Calculated properties

bare Mo(110), surface Mo atom (bonded to H and 10 Mo; level with the adsorbate-free surface's top heavy atom; one of 2 alike) beside reacted BuSH (split into C4H9S (on Mo) and H (on Mo)), coverage 0.89 per nm² by r2SCAN ΔSCF on r2SCAN+rVV10 geometries (remark: its lab check passed, but had no case like this; other products may be lower) → Mo 3d5/2 XPS peak position on a Fermi-referenced binding-energy scale calibrated with one measured line 227.75 eV, E_B(Mo 3d5/2) − E_B(substrate Mo 3d5/2) -0.15 eV, initial-state contribution to the Mo 3d5/2 core-level shift relative to the substrate peak -0.01 eV, final-state contribution to the Mo 3d5/2 core-level shift relative to the substrate peak -0.14 eV